Within r²SCAN with HSE06 band edges, a Sb-for-Ta substitution in B-ditantalum pentoxide (optimal growth conditions for forming the defect) is found to have a formation energy (E_F = E_g/2) of -0.02 eV.

Within r²SCAN with HSE06 band edges, interstitial F in ScF3 [Pm-3m] (in the growth that favours it most) is found to have a formation energy (E_F = E_g/2) of -0.12 eV.